DFT results

formula & space group & method & remark & m$_{h}$* (harmonic average over directions) [m_0] \\
\hline
beta-oxygen & R-3m, no. 166 & HSEsol & doubtful & 4.865 \\